Computed values

## orthorhombic ZnV$_2$O$_6$ [Amm2]
HSE06 results
lattice constant a: 5.144 Å
lattice constant b: 5.424 Å
lattice constant c: 9.700 Å
density: 3.230 g/cm³
mean distance to the nearest neighbour: 1.742 Å
experimental value: ZnV2O6 (C2): density = 4350 kg/m³

## La2Ir3CuAl4 [P-4m2]
r²SCAN+D3(BJ)+SOC results
density of states within about 0.2 eV of the Fermi level: 0.678 states/eV per atom